{"compound": "Li3 O4 Ta1(010) surface", "space_group": "C2/m", "system": "4.6 Å thick", "method": "mBEEF", "remark": "doubtful: it includes the strain energy of another functional's geometry", "surface energy [J/m2]": 1.79}
{"compound": "F4 Pd1", "space_group": "I41md", "system": "Au dopant on a Pd site, 1 out of 8", "method": "r2SCAN+D3(BJ)-ATM", "net spin moment of the cell [μB]": 1, "largest spin moment on one atom [μB]": 0.394}